Relaxed structures from a DFT study of an Al vacancy near the interface of Al2O3 on Al0.25Ga0.75N(0001)

They can include metastable forms and reference structures, such as a clean host or a free molecule. Learned potentials proposed many of the starting structures, and made any amorphous part.

A periodic cell (Al70Ga56H4N75O79, charge +4, net moment 1 μB), relaxed in r2SCAN:
284
Lattice="11.4785 0 0 -0.4415 11.47 0 -0.3357 -0.4538 23.5157" pbc="T T T"
N 5.596 3.2 0
N 2.537 4.009 0.047
N 8.735 2.401 0.135
N 10.948 4.797 0.084
N 7.853 5.503 0.061
N 0.793 10.112 0.06
N 6.558 0.147 0.243
N 0.36 1.668 0.165
Ga 2.218 2.173 0.232
N 4.715 6.292 0.19
N 6.926 8.588 0.173
N 3.95 9.338 0.214
N 1.737 7.086 0.26
N 10.051 7.849 0.314
N 9.106 10.916 0.302
Ga 2.585 10.63 0.399
Al 5.233 1.47 0.58
Ga 7.364 3.731 0.643
Ga 10.472 3.026 0.706
Ga 4.331 4.462 0.69
Ga 1.212 5.251 0.731
Ga 6.549 6.759 0.744
Al 8.284 0.721 0.839
Ga 9.576 6.003 0.776
Al 3.49 7.571 0.789
Ga 0.353 8.351 0.808
Al 5.68 9.84 0.802
Ga 10.915 11.33 0.776
Ga 8.666 9.086 0.862
N 5.422 1.468 2.515
N 2.554 0.045 2.568
N 2.271 1.175 2.578
N 8.217 0.684 2.731
N 10.535 2.97 2.682
N 7.399 3.738 2.662
N 4.301 4.467 2.681
N 1.224 5.333 2.719
N 9.622 6.005 2.744
N 6.523 6.787 2.714
N 3.392 7.554 2.702
N 5.657 9.889 2.714
N 10.827 11.348 2.74
N 0.396 8.344 2.767
N 8.713 9.069 2.79
Ga 8.694 2.479 3.346
Ga 5.649 3.213 3.322
Ga 4.796 6.257 3.34
Al 6.516 0.159 3.355
Ga 10.938 4.749 3.391
Ga 7.843 5.499 3.353
Al 1.66 7.093 3.375
Ga 10.039 7.78 3.379
Ga 6.986 8.539 3.403
Ga 9.056 10.856 3.404
Ga 0.092 1.604 3.471
Ga 2.613 4.315 3.464
Ga 4.117 9.121 3.46
Ga 0.536 10.08 3.503
N 6.507 0.17 5.232
N 0.282 1.71 5.341
N 8.773 2.47 5.295
N 5.635 3.212 5.259
N 2.524 3.971 5.297
N 10.914 4.701 5.335
N 7.799 5.543 5.297
N 4.776 6.3 5.286
N 1.647 7.028 5.258
N 10.021 7.835 5.319
N 6.967 8.558 5.341
N 3.819 9.375 5.286
N 9.15 10.83 5.344
N 0.795 10.12 5.359
N 3.386 0.888 5.567
Ga 5.21 1.441 5.927
Ga 7.412 3.737 5.93
Ga 4.336 4.492 5.933
Ga 9.584 6.023 5.94
Al 6.521 6.797 5.922
Ga 11.342 -0.097 6.039
Ga 8.274 0.683 5.954
Ga 2.047 2.211 6.005
Al 10.466 2.975 5.988
Ga 1.176 5.265 5.999
Ga 3.402 7.535 5.956
Ga 0.317 8.289 5.981
Al 8.718 9.075 5.954
Ga 5.646 9.877 5.961
Al 2.517 10.569 5.982
N 4.256 4.489 7.838
N 6.521 6.8 7.791
N 8.741 9.092 7.83
N -0.075 -0.056 7.95
N 8.272 0.701 7.889
N 5.152 1.443 7.863
N 2.031 2.236 7.946
N 10.481 2.901 7.87
N 7.428 3.694 7.865
N 1.24 5.225 7.933
N 9.607 6.008 7.864
N 3.421 7.615 7.87
N 0.334 8.308 7.897
N 5.571 9.868 7.871
N 2.548 10.582 7.851
Ga 4.756 6.295 8.444
Ga 6.494 0.186 8.536
Ga 3.381 0.917 8.538
Al 8.732 2.443 8.495
Ga 5.625 3.235 8.472
Al 2.561 3.974 8.52
Ga 10.888 4.718 8.543
Ga 7.829 5.519 8.49
Ga 1.667 7.051 8.548
Ga 10.039 7.785 8.54
Ga 6.955 8.604 8.469
Al 3.85 9.364 8.51
Ga 9.169 10.874 8.543
Al 0.305 1.689 8.592
Ga 0.786 10.082 8.589
N 4.759 6.276 10.343
N 8.769 2.459 10.364
N 5.599 3.268 10.386
N 2.647 3.98 10.406
N 7.806 5.532 10.422
N 6.93 8.69 10.383
N 3.846 9.407 10.383
N 6.448 0.202 10.473
N 3.357 0.889 10.486
N 0.293 1.68 10.513
N 10.87 4.694 10.491
N 1.685 7.028 10.494
N 10.053 7.757 10.466
N 0.837 10.043 10.524
N 9.2 10.882 10.468
Ga 7.403 3.714 10.942
Ga 1.228 5.199 10.92
Al 4.379 4.56 11.01
Ga 6.496 6.855 10.984
Ga 3.487 7.592 11.006
Ga 8.736 9.104 11.03
Al 5.591 9.9 11.007
Ga 8.265 0.681 11.1
Ga 5.114 1.513 11.055
Ga 2.075 2.227 11.096
Al 10.449 2.928 11.075
Al 2.545 10.598 11.134
Ga -0.074 -0.182 11.221
Ga 9.533 6.008 11.196
Ga 0.328 8.254 11.176
H 8.276 0.664 12.63
O 1.17 4.997 12.739
O 6.601 7.337 12.738
O 5.343 9.898 12.736
O 7.345 3.366 12.763
O 4.76 4.772 12.751
O 3.87 7.463 12.794
O 9.069 8.959 12.838
O 4.73 2.035 12.854
O 10.408 2.983 12.887
O 2.593 10.796 12.916
O 1.864 2.427 13
O 9.004 6.104 13.01
O -0.246 10.736 13.007
O 0.235 7.879 13.057
Al 5.698 3.396 13.633
Al 8.158 7.644 13.574
Al 0.512 3.573 13.688
Al 5.321 8.282 13.705
Al 8.768 2.854 13.769
Al 3.99 6.017 13.824
Al 0.844 6.383 13.8
Al 4.176 10.733 13.829
Al 3.315 2.18 13.996
Al 10.577 9.196 13.965
Al 1.149 11.166 14.2
O 8.7 1.283 14.631
O -0.356 5.361 14.614
O 2.406 6.17 14.677
O 5.552 0.399 14.809
O 4.139 3.571 14.832
Al 9.341 5.701 14.791
O 6.966 8.56 14.765
O 5.103 6.768 14.936
O 4.231 9.297 14.85
O 3.1 0.705 15.008
O 9.607 7.597 14.988
O 0.448 0.804 15.084
O 6.69 2.917 15.09
O 9.045 3.952 15.074
O 0.766 9.65 15.119
O 9.485 10.191 15.136
Al 10.172 0.445 15.275
Al 7.05 1.089 15.431
O 0.865 3.363 15.419
O 7.542 5.859 15.519
Al 8 9.554 15.847
Al 6.518 7.232 16.011
Al 7.509 4.145 16.174
Al 4.516 0.759 16.335
Al -0.115 4.748 16.342
Al 2.349 6.349 16.439
O 7.275 11.025 16.412
Al 4.035 9.02 16.529
Al 0.554 1.942 16.555
Al 4.354 3.879 16.568
O 10.319 1.282 16.805
O 9.751 5.699 16.843
O 2.525 8.095 16.77
Al 1.006 9.117 16.763
O 0.741 6.136 16.923
Al 9.653 7.481 16.885
O 6.139 1.348 17.037
O 7.999 8.185 16.997
O 3.814 2.285 17.11
O 5.93 4.45 17.204
O 5.318 7.961 17.221
O 3.259 5.106 17.321
O 10.829 8.77 17.293
O 3.953 10.652 17.28
O -0.202 3.423 17.57
O 8.478 3.71 17.68
Al 7.158 0.305 17.924
O 1.528 1.38 18.035
Al 9.592 2.387 17.956
O 1.594 9.827 18.358
Al 9.079 5.258 18.55
O 8.473 1.111 18.671
Al 3.251 2.241 18.768
O 9.738 7.136 18.891
Al 5.086 7.579 18.925
Al 10.27 9.193 18.946
Al 5.902 4.556 19.004
Al 1.507 -0.076 19.072
Al 4.107 10.56 19.148
O 5.91 10.693 19.064
Al 2.937 5.255 19.214
O 8.698 10.022 19.244
O -0.627 10.915 19.171
Al 0.264 3.342 19.331
O 2.121 3.599 19.326
O 4.666 5.924 19.318
O 3.761 8.72 19.32
O 1.692 6.579 19.363
Al 9.846 0.384 19.546
O 3.436 0.536 19.455
O 10.542 2.057 19.489
O 4.801 3.202 19.511
O 10.632 4.836 19.546
Al 1.952 8.376 19.495
O 7.523 5.139 19.568
Al -0.167 6.581 19.676
Al 7.111 9.594 19.692
O 6.509 7.996 19.804
O 0.13 8.454 19.946
O 1.6 -0.323 21
O 6.704 1.954 21.224
O 0.515 3.481 21.233
O 3.036 5.11 21.168
O 4.036 10.534 21.154
O 9.319 0.53 21.297
Al 5.245 2.865 21.339
O 2.044 8.616 21.349
Al 3.251 0.385 21.365
O 3.413 2.219 21.41
O 5.803 4.67 21.432
O 8.914 3.764 21.466
Al 7.591 5.05 21.468
O 10.86 6.304 21.465
Al 0.448 9.525 21.532
O 7.224 9.674 21.481
Al 2.242 3.593 21.556
Al 10.576 4.475 21.633
O 8.037 6.837 21.606
O 4.852 7.552 21.613
O 10.038 9.201 21.639
Al 8.337 2.03 21.725
Al 6.647 7.985 21.719
Al 4.49 5.815 21.815
Al 3.708 8.909 21.776
Al 9.646 7.456 21.986
Al 8.74 10.388 21.982
H 6.285 -0.363 22.734
H -0.111 1.157 22.662
H 1.359 6.659 22.752
N 3.221 0.434 23.388

A periodic cell (Al70Ga56H4N75O79, charge +4, net moment 1 μB), relaxed in r2SCAN:
284
Lattice="11.4785 0 0 -0.4415 11.47 0 -0.3357 -0.4538 23.5157" pbc="T T T"
N 0.769 10.102 0.034
N 0.333 1.682 0.142
N 2.543 4.021 0.073
N 10.936 4.786 0.077
N 7.825 5.462 0.075
N 8.708 2.389 0.175
N 4.708 6.275 0.212
N 6.935 8.558 0.178
N 3.952 9.348 0.202
N 6.519 0.127 0.32
N 1.735 7.091 0.255
N 10.04 7.837 0.302
Ga 2.553 10.626 0.335
N 9.097 10.918 0.325
Al 5.141 1.394 0.512
Ga 2.15 2.209 0.61
Ga 10.47 3.011 0.729
Ga 7.416 3.717 0.794
Ga 4.261 4.5 0.848
Ga 1.2 5.258 0.764
Ga 9.57 5.992 0.779
Ga 6.545 6.736 0.78
Al 3.481 7.582 0.804
Ga 0.346 8.342 0.802
Al 5.691 9.779 0.83
Ga 10.931 11.358 0.763
Al 8.274 0.715 0.876
Ga 8.676 9.077 0.878
N 5.573 3.076 0.955
N 4.731 0.549 2.531
N 1.966 2.37 2.561
N 3.38 11.288 2.639
N 10.524 2.966 2.692
N 1.223 5.343 2.729
N 9.646 6.028 2.74
N 6.542 6.769 2.742
N 3.392 7.624 2.708
N 5.753 9.785 2.737
N 10.955 11.39 2.722
N 8.211 0.686 2.76
N 7.539 3.785 2.766
N 4.228 4.628 2.794
N 0.42 8.326 2.757
N 8.771 9.089 2.802
Ga 5.705 3.478 3.165
Al 6.655 -0.033 3.449
Ga 0.344 1.704 3.389
Ga 8.768 2.472 3.406
Ga 2.516 4.045 3.394
Ga 10.956 4.75 3.382
Ga 7.903 5.545 3.41
Ga 4.766 6.347 3.401
Al 1.689 7.059 3.381
Ga 10.075 7.777 3.388
Ga 7.049 8.498 3.426
Ga 9.147 10.887 3.402
Ga 4.087 9.204 3.471
Ga 0.479 10.027 3.526
N 5.648 3.195 5.135
N 6.536 0.15 5.261
N 0.317 1.718 5.317
N 8.802 2.456 5.333
N 2.532 3.977 5.31
N 10.933 4.704 5.333
N 7.827 5.555 5.336
N 4.808 6.33 5.33
N 1.675 7.036 5.267
N 10.054 7.836 5.326
N 3.855 9.376 5.321
N 0.829 10.121 5.349
N 9.191 10.833 5.337
N 7.012 8.557 5.363
N 3.404 0.89 5.561
Ga 5.223 1.455 5.891
Ga 7.424 3.728 5.901
Ga 4.326 4.492 5.875
Ga 11.383 -0.057 6.02
Ga 8.318 0.678 5.974
Ga 2.065 2.229 6.004
Al 10.511 2.967 5.978
Ga 1.215 5.257 5.982
Ga 9.621 6.019 5.957
Al 6.548 6.804 5.952
Ga 3.422 7.543 5.975
Ga 0.351 8.282 5.99
Al 8.757 9.078 5.962
Ga 5.666 9.844 5.992
Al 2.547 10.573 5.985
N 5.178 1.446 7.833
N 7.441 3.691 7.842
N 4.285 4.485 7.804
N 6.545 6.807 7.814
N 8.767 9.096 7.837
N -0.051 -0.053 7.938
N 8.296 0.695 7.897
N 10.508 2.902 7.867
N 1.261 5.229 7.931
N 9.632 6.01 7.876
N 3.437 7.617 7.887
N 0.356 8.312 7.902
N 5.594 9.865 7.892
N 2.569 10.583 7.852
N 2.055 2.233 7.952
Ga 4.773 6.288 8.431
Ga 6.512 0.19 8.528
Ga 3.405 0.921 8.523
Al 8.755 2.448 8.476
Ga 5.64 3.239 8.451
Al 2.586 3.977 8.499
Ga 10.918 4.717 8.536
Ga 7.849 5.515 8.481
Ga 1.684 7.047 8.55
Ga 10.062 7.788 8.543
Ga 6.983 8.605 8.482
Al 3.866 9.362 8.515
Ga 9.2 10.874 8.542
Al 0.33 1.69 8.584
Ga 0.805 10.087 8.582
N 8.785 2.463 10.348
N 4.772 6.276 10.333
N 5.615 3.267 10.37
N 2.665 3.981 10.394
N 7.821 5.531 10.415
N 6.948 8.69 10.393
N 3.861 9.406 10.386
N 6.465 0.202 10.468
N 3.377 0.888 10.475
N 0.308 1.678 10.508
N 10.888 4.694 10.488
N 1.697 7.028 10.498
N 10.069 7.763 10.468
N 0.85 10.045 10.518
N 9.218 10.883 10.467
Ga 7.417 3.714 10.925
Ga 1.246 5.197 10.912
Ga 5.131 1.513 11.038
Al 4.395 4.561 10.991
Ga 6.508 6.851 10.975
Ga 3.5 7.589 10.998
Ga 8.752 9.106 11.03
Al 5.605 9.9 11.004
Ga 8.283 0.686 11.083
Ga 2.093 2.227 11.073
Al 10.465 2.929 11.058
Al 2.557 10.597 11.12
Ga -0.059 -0.182 11.215
Ga 9.55 6.009 11.179
Ga 0.344 8.258 11.173
H 8.302 0.686 12.614
O 7.357 3.366 12.748
O 4.78 4.778 12.731
O 1.181 4.992 12.736
O 6.591 7.327 12.735
O 5.342 9.893 12.733
O 4.744 2.031 12.84
O 3.867 7.455 12.792
O 9.06 8.957 12.841
O 10.42 2.98 12.874
O 2.587 10.784 12.901
O 1.871 2.421 12.985
O 9.014 6.113 12.992
O -0.251 10.723 13.003
O 0.24 7.882 13.055
Al 5.706 3.401 13.604
Al 8.144 7.639 13.565
Al 8.781 2.849 13.742
Al 0.526 3.56 13.668
Al 5.312 8.278 13.696
Al 3.992 6.005 13.816
Al 0.853 6.384 13.787
Al 4.165 10.728 13.812
Al 3.325 2.174 13.97
Al 10.567 9.183 13.96
Al 1.141 11.157 14.188
O 8.691 1.284 14.619
O -0.348 5.38 14.615
O 2.406 6.175 14.676
O 5.555 0.39 14.793
O 4.129 3.59 14.788
Al 9.354 5.71 14.754
O 6.954 8.563 14.759
O 4.217 9.298 14.845
O 5.095 6.765 14.936
O 3.101 0.688 14.974
O 9.055 3.956 15.047
O 9.62 7.603 14.98
O 0.426 0.801 15.064
O 6.684 2.921 15.073
O 0.76 9.654 15.13
O 9.473 10.183 15.135
Al 10.152 0.435 15.259
Al 7.043 1.097 15.417
O 0.845 3.361 15.408
O 7.562 5.882 15.462
Al 7.985 9.552 15.843
Al 6.51 7.228 15.997
Al 7.526 4.164 16.119
Al 4.515 0.743 16.298
Al -0.126 4.748 16.335
Al 2.342 6.348 16.435
O 7.266 11.027 16.413
Al 0.506 1.937 16.518
Al 4.351 3.889 16.519
Al 4.019 9.024 16.522
O 10.283 1.275 16.793
O 9.743 5.702 16.848
O 2.513 8.095 16.785
Al 0.989 9.119 16.772
O 0.743 6.115 16.943
Al 9.646 7.482 16.863
O 6.122 1.349 17.022
O 3.788 2.279 17.012
O 7.99 8.174 16.985
O 5.933 4.527 17.092
O 5.309 7.978 17.221
O 3.266 5.104 17.299
O 10.814 8.764 17.307
O 3.927 10.659 17.281
O -0.231 3.412 17.559
O 8.451 3.719 17.662
Al 7.141 0.308 17.915
Al 9.576 2.393 17.95
O 1.501 1.323 17.965
O 1.58 9.827 18.373
Al 9.062 5.264 18.546
Al 3.081 2.191 18.59
O 8.435 1.138 18.684
Al 5.905 4.643 18.861
O 9.714 7.136 18.907
Al 5.067 7.606 18.925
Al 10.218 9.169 18.959
Al 1.452 -0.096 19.078
O 5.871 10.734 19.084
O 2.096 3.574 19.22
Al 2.927 5.228 19.198
O 8.645 10.03 19.244
Al 4.061 10.594 19.153
O -0.677 10.9 19.18
O 4.831 3.254 19.298
Al 0.247 3.357 19.33
O 4.661 5.941 19.284
O 1.684 6.569 19.375
O 3.748 8.742 19.355
O 3.394 0.596 19.456
O 10.545 2.045 19.481
O 10.602 4.826 19.542
Al 1.933 8.369 19.504
Al 9.804 0.389 19.557
O 7.485 5.135 19.565
Al -0.182 6.571 19.682
Al 7.062 9.627 19.726
O 6.485 8.019 19.815
O 0.108 8.448 19.951
O 1.568 -0.311 20.983
Al 5.205 2.89 20.973
O 3.044 5.059 21.131
O 0.546 3.505 21.215
O 3.984 10.576 21.166
O 9.227 0.533 21.297
Al 3.197 0.439 21.385
O 6.562 1.95 21.432
O 2.026 8.629 21.351
O 3.544 2.28 21.455
O 8.874 3.729 21.461
O 5.748 4.586 21.478
Al 7.548 5.013 21.492
O 10.832 6.287 21.461
Al 0.417 9.525 21.524
O 7.18 9.678 21.515
Al 10.563 4.45 21.643
O 8.003 6.801 21.61
O 4.831 7.523 21.62
O 9.992 9.195 21.624
Al 2.255 3.582 21.689
Al 6.627 7.966 21.73
Al 8.261 2.022 21.79
Al 4.463 5.78 21.848
Al 3.701 8.913 21.75
Al 9.617 7.439 21.979
Al 8.707 10.39 22.005
H -0.046 1.205 22.635
H 1.359 6.654 22.748
H 6.247 -0.389 22.808
N 3.119 0.474 23.394

A periodic cell (Al70Ga56H4N75O79, net moment 1 μB), relaxed in r2SCAN:
284
Lattice="11.4785 0 0 -0.4415 11.47 0 -0.3357 -0.4538 23.5157" pbc="T T T"
N 3.498 0.894 0.005
N 0.798 10.097 0.048
N 8.72 2.401 0.145
N 2.532 4.01 0.103
N 10.951 4.797 0.116
N 7.846 5.502 0.062
N 0.349 1.68 0.172
N 4.711 6.297 0.202
N 6.923 8.595 0.183
N 3.954 9.334 0.241
N 6.551 0.153 0.268
N 1.736 7.089 0.281
N 10.043 7.847 0.326
N 9.116 10.921 0.326
Al 5.201 1.468 0.632
Ga 2.182 2.179 0.68
Ga 10.476 3.006 0.747
Ga 7.351 3.728 0.677
Ga 2.569 10.636 0.73
Ga 4.32 4.468 0.756
Ga 1.223 5.258 0.806
Ga 9.572 6.004 0.81
Ga 6.54 6.766 0.779
Al 3.487 7.582 0.847
Ga 10.958 11.342 0.802
Al 8.284 0.719 0.872
Ga 0.355 8.361 0.855
Ga 8.668 9.093 0.899
Al 5.667 9.839 0.852
N 5.459 1.481 2.541
N 1.966 2.335 2.606
N 2.488 10.45 2.647
N 10.497 2.973 2.703
N 7.4 3.739 2.679
N 4.31 4.493 2.719
N 6.519 6.798 2.736
N 3.4 7.554 2.737
N 5.661 9.89 2.743
N 10.938 11.37 2.748
N 8.249 0.679 2.754
N 1.232 5.32 2.76
N 9.608 6.013 2.764
N 0.376 8.304 2.797
N 8.718 9.088 2.817
Ga 5.637 3.234 3.34
Al 6.536 0.147 3.367
Ga 0.332 1.683 3.38
Ga 8.722 2.477 3.355
Ga 2.554 4.002 3.368
Ga 10.947 4.747 3.382
Ga 7.832 5.509 3.362
Ga 4.751 6.285 3.357
Al 1.677 7.057 3.381
Ga 10.06 7.802 3.388
Ga 6.95 8.573 3.411
Ga 3.89 9.358 3.377
Ga 0.772 10.119 3.427
Ga 9.163 10.883 3.399
N 6.517 0.172 5.248
N 0.294 1.719 5.323
N 8.773 2.474 5.314
N 5.638 3.214 5.281
N 2.535 3.981 5.306
N 10.92 4.703 5.343
N 7.804 5.542 5.315
N 4.79 6.308 5.314
N 1.658 7.036 5.279
N 10.024 7.834 5.338
N 3.836 9.378 5.313
N 3.381 0.887 5.442
N 6.981 8.559 5.361
N 0.808 10.118 5.357
N 9.165 10.836 5.35
Ga 8.278 0.679 5.935
Ga 5.145 1.421 5.885
Ga 2.093 2.182 5.942
Ga 7.407 3.73 5.924
Ga 4.311 4.501 5.903
Ga 9.599 6.021 5.926
Al 6.524 6.803 5.916
Ga 3.423 7.574 5.925
Ga 0.336 8.32 5.948
Al 8.727 9.083 5.938
Ga 5.624 9.866 5.931
Al 2.539 10.625 5.935
Ga 11.383 -0.083 5.978
Al 10.494 2.957 5.955
Ga 1.214 5.255 5.957
N 4.266 4.491 7.84
N 6.53 6.804 7.802
N 8.748 9.095 7.833
N 2.556 10.581 7.849
N -0.064 -0.054 7.932
N 8.283 0.703 7.891
N 5.167 1.445 7.861
N 2.04 2.236 7.943
N 10.489 2.903 7.865
N 7.435 3.697 7.876
N 1.246 5.225 7.933
N 9.613 6.008 7.868
N 3.429 7.615 7.877
N 0.34 8.309 7.895
N 5.581 9.871 7.875
Ga 5.624 3.23 8.445
Ga 4.755 6.293 8.422
Ga 6.959 8.614 8.449
Ga 6.497 0.192 8.508
Ga 3.388 0.917 8.487
Al 8.743 2.445 8.471
Al 2.566 3.967 8.487
Ga 10.903 4.716 8.511
Ga 7.836 5.52 8.474
Ga 1.674 7.05 8.515
Ga 10.051 7.788 8.514
Al 3.851 9.37 8.484
Ga 0.801 10.088 8.549
Ga 9.189 10.881 8.509
Al 0.324 1.689 8.552
N 4.766 6.277 10.341
N 8.774 2.463 10.355
N 5.602 3.27 10.383
N 2.652 3.981 10.398
N 7.81 5.533 10.423
N 6.936 8.693 10.382
N 3.854 9.409 10.38
N 6.459 0.201 10.471
N 3.365 0.887 10.476
N 0.297 1.679 10.503
N 10.873 4.694 10.484
N 1.69 7.027 10.489
N 10.058 7.756 10.461
N 0.844 10.042 10.514
N 9.209 10.881 10.455
Ga 7.403 3.712 10.922
Ga 1.233 5.198 10.895
Ga 5.117 1.511 11.027
Al 4.382 4.56 10.991
Ga 6.501 6.86 10.965
Ga 3.492 7.594 10.982
Ga 8.744 9.104 11.007
Al 5.595 9.904 10.995
Ga 8.275 0.681 11.073
Ga 2.084 2.225 11.061
Al 10.456 2.927 11.052
Al 2.551 10.6 11.113
Ga -0.065 -0.184 11.192
Ga 9.538 6.006 11.178
Ga 0.337 8.255 11.151
H 8.306 0.687 12.607
O 1.165 4.99 12.726
O 6.599 7.334 12.733
O 5.343 9.9 12.736
O 7.341 3.367 12.758
O 4.746 4.764 12.751
O 3.873 7.473 12.786
O 9.066 8.959 12.83
O 4.736 2.024 12.852
O 10.409 2.975 12.878
O 2.594 10.788 12.912
O 1.872 2.422 12.989
O 9.006 6.105 13.012
O -0.248 10.728 12.998
O 0.234 7.877 13.054
Al 5.694 3.388 13.626
Al 8.158 7.642 13.56
Al 0.52 3.559 13.67
Al 5.322 8.285 13.7
Al 8.766 2.85 13.752
Al 3.99 6.026 13.808
Al 0.838 6.374 13.787
Al 4.174 10.731 13.831
Al 3.32 2.171 13.986
Al 10.574 9.192 13.951
Al 1.144 11.16 14.188
O 8.692 1.281 14.629
O -0.362 5.355 14.603
O 2.406 6.17 14.659
O 5.548 0.398 14.819
O 4.142 3.549 14.841
Al 9.337 5.701 14.798
O 6.966 8.558 14.759
O 5.102 6.768 14.926
O 4.242 9.302 14.867
O 3.098 0.699 15.003
O 9.603 7.6 14.99
O 0.442 0.806 15.061
O 6.684 2.913 15.09
O 9.031 3.95 15.06
O 0.757 9.655 15.124
O 9.478 10.192 15.124
Al 10.17 0.446 15.261
Al 7.046 1.087 15.439
O 0.866 3.357 15.404
O 7.527 5.85 15.525
Al 8.003 9.544 15.847
Al 6.512 7.231 16.014
Al 7.501 4.138 16.183
Al -0.112 4.743 16.333
Al 4.511 0.759 16.353
Al 2.355 6.355 16.427
O 7.267 11.012 16.415
Al 0.557 1.931 16.553
Al 4.353 3.871 16.583
Al 4.032 9.032 16.556
O 2.517 8.103 16.74
O 10.314 1.279 16.786
O 9.749 5.695 16.822
Al 0.994 9.12 16.774
O 0.74 6.145 16.887
Al 9.652 7.477 16.906
O 6.149 1.343 17.041
O 7.99 8.17 16.985
O 3.817 2.276 17.13
O 5.932 4.43 17.227
O 5.315 7.953 17.222
O 3.268 5.118 17.293
O 10.812 8.782 17.298
O 3.952 10.665 17.297
O -0.206 3.411 17.551
O 8.488 3.704 17.669
Al 7.161 0.295 17.936
O 1.516 1.329 17.993
Al 9.611 2.387 17.952
O 1.574 9.814 18.362
Al 9.08 5.252 18.554
O 8.485 1.113 18.655
Al 3.264 2.241 18.807
O 9.728 7.13 18.866
Al 5.07 7.586 18.942
Al 5.891 4.555 19.048
Al 10.272 9.204 18.974
Al 1.516 -0.081 19.096
O 5.9 10.709 19.09
O 2.103 3.597 19.214
Al 2.927 5.227 19.238
O 8.678 10.024 19.203
Al 4.084 10.573 19.208
O -0.635 10.922 19.178
Al 0.274 3.369 19.335
O 4.649 5.925 19.299
O 3.745 8.735 19.264
O 1.688 6.567 19.358
O 3.401 0.532 19.47
O 10.557 2.063 19.483
O 4.787 3.199 19.524
O 10.642 4.849 19.492
Al 1.947 8.37 19.521
Al 9.844 0.391 19.56
O 7.53 5.132 19.569
Al -0.179 6.578 19.69
Al 7.107 9.604 19.718
O 6.5 8.009 19.802
O 0.122 8.435 19.951
O 1.579 -0.34 21.013
O 6.711 1.997 21.203
O 0.54 3.53 21.216
O 3.043 5.047 21.168
O 3.984 10.535 21.186
O 9.289 0.526 21.288
O 2.049 8.592 21.342
O 3.398 2.207 21.419
Al 5.226 2.864 21.4
O 5.794 4.689 21.408
Al 3.181 0.382 21.517
O 8.93 3.769 21.469
Al 7.59 5.052 21.505
O 10.82 6.29 21.458
O 7.229 9.677 21.491
O 8.02 6.845 21.601
O 4.823 7.56 21.591
O 10.014 9.196 21.611
Al 0.468 9.518 21.617
Al 2.235 3.564 21.737
Al 10.589 4.467 21.715
Al 8.328 2.039 21.761
Al 4.466 5.817 21.849
Al 6.624 7.991 21.751
Al 3.672 8.923 21.893
Al 9.629 7.46 22.014
Al 8.743 10.394 22.023
H -0.016 1.194 22.666
H 6.275 -0.357 22.761
H 1.365 6.658 22.776
N 5.247 2.748 23.512
